{"formula": "4H-SiC", "sg": "P63mc", "case": "Ir on Si's site, 4H polytype, charge -1, spin 1, on the hexagonal site of Si, about Cs symmetry, nucleus: Si with 4 C at 1.85 to 1.90 Å, 3.11 Å from the atom with the most spin, mean of 2 alike", "xc": "HSE06", "remark": "the ground state is unsure; the isotropic part lacks core polarization", "²⁹Si principal hyperfine coupling constant (smallest in magnitude) [MHz]": -13.1, "²⁹Si principal hyperfine coupling constant (intermediate in magnitude) [MHz]": -13.6, "²⁹Si A-tensor eigenvalue of greatest magnitude [MHz]": -15.4}